* NbP (niobium phosphide) (space group I4_1md): r2SCAN energy of formation -1.11 eV/atom
* Ca2SnN (space group Cmcm): r2SCAN energy of formation -0.87 eV/atom